First-principles data

compound & symmetry & theory & total magnetic moment per atom [μ_B/atom] \\
\hline
NbMn₂Pd₉ & No. 123 & r²SCAN & 0.0 \\
Sc₃HfIn & No. 11 & r²SCAN & 0.0 \\
Cs₂U₃ReO₁₂ & No. 166 & r2SCAN+U & 0.0 \\
molybdenum(III) iodide & No. 11 & r2SCAN+U+rVV10 & 0.0 \\
Cs₃Li₂NpBr₉ & No. 164 & r2SCAN+U & 0.0 \\
BaZnAl & No. 187 & r²SCAN & 0.1 \\
C₄H₁₂Cl₄FeP & No. 186 & r2SCAN+rVV10 & 0.0 \\
Tl₃NpSn₂Se₆ & No. 12 & r2SCAN+rVV10 & 0.2 \\